Calculated properties

Tc$_{2}$NiBe$_{3}$ [P6$_{3}$/mmc, #194]
functional: r²SCAN
volume per atom: 10.1 Å³ per atom